First-principles data

Within DFT (r2SCAN), Sr4Ru3O10 (Cmce) (remark: the magnetic order is undecided) is found to have a net spin moment of 0.35 Bohr magnetons per atom.

Within r2SCAN+rVV10, the (10-14) surface plane of rhombohedral (SOF<sub>3</sub>)(BF<sub>4</sub>) (#160) is found to have a surface energy σ of 0.24 J/m².

Within perturbation theory (r2SCAN), KTl3Te2SeS (P21) (temperature: 300, bands: hse06, carriers: electrons, doping: 19) is found to have an ε<sub>inf</sub> specified in the AMSET settings of 10.8.

tetragonal Li<sub>2</sub>PbSiTe<sub>4</sub> (#121) was studied in r2SCAN+rVV10, where its net spin moment equals 0.00 Bohr magnetons per atom.

The (10-11) surface of MgNi3Rh3P4 (P-6m2) (no spin) was studied in DFT (r2SCAN), where its surface energy σ equals 1.29 J/m².

tetragonal Be<sub>3</sub>PdTe<sub>4</sub> (#115) was studied in hybrid DFT (HSE06), where its calculated minimum vertical gap between the valence and conduction bands equals 2.05 eV.

trigonal SnGe<sub>2</sub>O<sub>6</sub> (#162) (temperature: 300) was studied in hybrid DFT (HSE06), where its HSE06 lattice thermal conductivity κ<sub>lat</sub> in the c direction at 300 K from the phonon Boltzmann equation equals 30.81 W m⁻¹ K⁻¹.

cubic Sc<sub>5</sub>Cu<sub>12</sub>Al<sub>12</sub> (#217) was studied in DFT-PBEsol, where its ρ equals 5.18 g cm⁻³, its energy above the convex hull of competing phases equals 105 meV per atom and its DOS(E<sub>F</sub>) equals 0.38 per eV per atom.

Within DFT (r2SCAN), a (010)-oriented orthorhombic Cs<sub>2</sub>GeCl<sub>3</sub>F surface (#62) is found to have a VBM depth below vacuum of 4.74 eV.

Within r2SCAN, from the optical spectrum, tetragonal Pd<sub>8</sub>SiS (#81) is found to have a plasma frequency of the conduction electrons of 2.77 eV.

Within r2SCAN, quasi-harmonic to first order, rhombohedral Ca<sub>3</sub>MgAl<sub>6</sub>O<sub>12</sub> (#160) is found to have a r2SCAN-calculated average linear thermal expansivity at T = 300 K of 3.7 10⁻⁶/K, an average linear thermal expansion coefficient from 300 to 1000 K calculated with r2SCAN of 5.3 10⁻⁶/K, an average Grüneisen parameter at 300 K (r2SCAN) of 0.32 and a thermal pressure coefficient αK_T at 300 K calculated with r²SCAN of 0.58 MPa/K.

Zr6N5 (C2/m) was studied in DFT (r2SCAN), where its ρ equals 7.06 g cm⁻³, its energy above the convex hull of competing phases equals 0 meV per atom, its E<sub>coh</sub> equals 7.08 eV/atom and its DOS(E<sub>F</sub>) equals 0.38 per eV per atom.

tetragonal AlC<sub>2</sub>P (#122) (temperature: 300) was studied in hybrid DFT (HSE06), where its largest eigenvalue of the κ<sub>l</sub> tensor at 300 K (HSE06 + BTE) equals 249.62 W m⁻¹ K⁻¹, its direction-averaged LTC in the isotopically pure limit at 300 K (phonon BTE at the HSE06 level) equals 245.27 W m⁻¹ K⁻¹, its fractional four-phonon scattering rate Γ<sub>4</sub>/Γ<sub>tot</sub> of heat-carrying phonons at 300 K from the HSE06 Boltzmann transport equation (BTE) equals 1.3 %, its Λ<sub>50</sub> at 300 K (phonon BTE, HSE06) equals 368.6 nm, its BTE-calculated a-axis lattice thermal conductivity κ<sub>L</sub> at T = 300 K at the HSE06 level equals 249.62 W m⁻¹ K⁻¹ and its lattice thermal conductivity along the b axis at 300 K from the Boltzmann transport equation with HSE06 equals 249.62 W m⁻¹ K⁻¹.

Within r2SCAN, from the optical spectrum, rhombohedral Li<sub>2</sub>PtAl<sub>3</sub>O<sub>6</sub> (#166) is found to have a plasma frequency of the conduction electrons of 3.05 eV.

a (001)-oriented orthorhombic FeSeS surface (#61) (no spin) was studied in r2SCAN+rVV10, where its VBM depth below vacuum equals 5.20 eV.

trigonal Sc<sub>4</sub>TiB<sub>4</sub>N<sub>3</sub> (#164) was studied in DFT (r2SCAN), where its net spin moment equals 0.00 Bohr magnetons per atom.

Within DFT (r2SCAN), hexagonal LaCoGe (#189) (remark: the magnetic order is undecided) is found to have a net spin moment of 0.00 Bohr magnetons per atom.

orthorhombic Ga<sub>3</sub>P<sub>4</sub>H<sub>3</sub> (#36) was studied in HSEsol (remark: without LO-TO splitting), where its ω<sub>max</sub>(Γ) equals 2433 cm-1.

tetragonal Tl<sub>9</sub>BiTe<sub>6</sub> (#87) (temperature: 600, bands: hse06, doping: 21) was studied in Boltzmann transport with scattering in proportion to the density of states (r2SCAN's bands fitted to HSE06's, with spin-orbit coupling), where its S (n-type, 10²¹ cm⁻³, 600 K, 1/τ ∝ DOS) equals -11 μV K⁻¹ and its p-type Seebeck coefficient S (p = 10²¹ cm⁻³, T = 600 K, τ⁻¹ ∝ DOS) equals 3 μV K⁻¹.

Within Boltzmann equation in PET-MAD, on a structure that the potential relaxed and DFT didn't, MgPtMo3O8 (P63mc) (temperature: 300) is found to have a proportion of lattice thermal conductivity due to interband phonon tunnelling at 300 K (Boltzmann transport, machine-learned interatomic potential) of 1.81 %, a four-phonon scattering fraction for heat-carrying phonons at 300 K (BTE, MLIP) of 3.0 %, a phonon mean free path at which the normalized cumulative κ<sub>L</sub> reaches 0.5 (BTE with an MLFF, T = 300 K) of 73.2 nm, a phonon thermal conductivity along a at 300 K from the BTE with MLIP force constants of 13.88 W m⁻¹ K⁻¹, a κ<sub>ph</sub>,b (300 K, MLIP + BTE) of 13.88 W m⁻¹ K⁻¹ and a c-axis phonon thermal conductivity κ<sub>ph</sub> at T = 300 K (Boltzmann transport equation, MLFF) of 10.54 W m⁻¹ K⁻¹.

ZnAl2HfN4 (Pmn21) was studied in DFT (r2SCAN), where its ΔH<sub>f</sub> equals -1.34 eV/atom.

Within DFT (r2SCAN), the (10-2) surface of Mg6Pd3Sn (C2/c) is found to have a surface energy σ of 0.99 J/m².

Within DFT (r2SCAN), FeSi-type CoSi is found to have a luminous transmittance in daylight (10 nm film) of 28 %, a plasmonic quality factor −ε<sub>1</sub>/ε<sub>2</sub> at 633 nm of 0.00, a reflectance (633 nm) of 42 %, a variation of reflectance R with polarisation at 633 nm of 0 points, a mean interband contribution to Im ε between 800 and 2500 nm of 27.6 and an average 700–1350 nm optical absorption per particle volume for a small spherical nanoparticle in water of 5.2 μm² per μm³.

Within DFT (r2SCAN), VSe (P63/mmc) is found to have a phonon MFP at 50% of cumulative κ<sub>L</sub> at 300 K from the Boltzmann transport equation with r2SCAN of 24.0 nm and a Γ<sub>4ph</sub>/Γ<sub>total</sub> of heat-carrying phonons at 300 K (r2SCAN, BTE) of 10.0 %.